{"compound": "tetragonal Ta4Ni2Rh7Pt7", "space_group": "P4/mmm", "method": "r2SCAN", "remark": "the magnetic order is undecided", "maximum local moment m_max [μ_B]": 0.40, "magnetic polarization J [T]": 0.06, "modulus of the electron spin polarization P(EF) [%]": 1, "E(lowest non-FM order) − E(FM) [meV per magnetic atom]": 0.0}